1. Os₂Al₃ [I4/mmm], aluminum self-interstitial (Alᵢ): r2SCAN + dilute-defect thermodynamics (remark: not checked against measurements; a host atom left its site as it relaxed) effective formation energy at low temperature (stoichiometric crystal) 5.37 eV
2. Re2Al [I4/mmm], interstitial Re: r2SCAN + dilute-defect thermodynamics (remark: not checked against measurements; a host atom left its site as it relaxed; may not be converged with the cell's size) effective formation energy at low temperature (stoichiometric crystal) 8.14 eV